Calculated properties

SnPb2CGe2 (I-4m2) | r²SCAN | enthalpy of formation 0.66 eV atom⁻¹
CuNi2AuN (P4/mmm) | r²SCAN | enthalpy of formation -0.02 eV atom⁻¹
Al3InSe3Te (Cm, monoclinic) | HSE06+D3(BJ) | enthalpy of formation -0.62 eV atom⁻¹
Pt5Y (F-43m, cubic) | HSE | enthalpy of formation -0.74 eV atom⁻¹